{"compound": "monoclinic SrCaHfBiO6", "space_group": "Cm", "method": "r²SCAN", "remark": "doubtful: the cell and its end members may not have kept one structure", "Ca2HfBiO6–Sr2HfBiO6 mixing energy (C2/m endmembers as reference) [meV/atom]": 3.960}
{"compound": "tetragonal Mn2FeAl3", "space_group": "P4/mmm", "system": "Tl at the Al position (Tl_Al) (13-fold site), sublattice concentration 1/12", "method": "r²SCAN", "N(E) within ~0.4 eV of EF [states/eV per atom]": 0.648, "spin polarization near EF [%]": -31.91, "total magnetization of the cell [μ_B]": 25.79, "largest on-site spin moment [μ_B]": 3.423}
{"compound": "hexagonal Hf4AlC2Te", "space_group": "P-6m2", "system": "(11-20) face, 5.0 Å thick film", "method": "GGA-PBEsol", "N(E) within ~0.2 eV of EF [states/eV per atom]": 0.691}
{"compound": "hexagonal ordered InSe0.5S0.5", "space_group": "P6_3mc", "system": "nanosheet, 2 ML", "method": "LDA", "ionisation energy [eV]": 5.8}
{"compound": "Ba2SrCaS4", "space_group": "P2/m", "method": "PET-MAD-S 1.6 (machine-learned potential)", "Hill shear modulus [GPa]": 31.89, "E_Hill [GPa]": 79.06, "Poisson's ratio (Hill)": 0.239}
{"compound": "orthorhombic BaSe3 (barium triselenide)", "space_group": "Cmcm", "system": "(001) face, 5.8 Å thick film", "method": "LDA", "electron affinity (EA) [eV]": 4.2}
{"compound": "monoclinic ordered Hf0.875Ti0.125C", "space_group": "C2/m", "system": "Sc at the Hf position (Sc_Hf) (site 4 of 4), with 7.14% scandium", "method": "r²SCAN+SOC", "N(E) within ~0.4 eV of EF [states/eV per atom]": 0.146}
{"compound": "hexagonal MnPdCo6", "space_group": "P-6m2", "method": "optB86b-vdW", "net magnetic moment μ [μB per atom]": 1.7}
{"compound": "Sc3CP", "space_group": "Cmcm", "system": "(110) surface, 13.3 Å film", "method": "GGA-PBEsol", "surface energy γ [J/m2]": 1.9}
{"compound": "tetragonal GdCuGa3", "space_group": "I4mm", "system": "(100) face, 4.1 Å thick film", "method": "GGA-PBEsol", "average nearest-neighbor distance [Å]": 2.573, "film thickness (nucleus to nucleus) [Å]": 2.264, "shortest interatomic distance d_min [Å]": 2.461}
{"compound": "rock-salt potassium hydride", "system": "neutral H vacancy (V_H), 32 atoms/cell", "method": "r²SCAN", "mean outward relaxation of the nearest neighbours around the defect [Å]": 0.090, "maximum host-atom displacement [Å]": 0.090}
{"compound": "tetragonal V5RuSi2", "space_group": "P-4m2", "method": "GGA-PBEsol", "N(E) within ~0.4 eV of EF [states/eV per atom]": 0.601}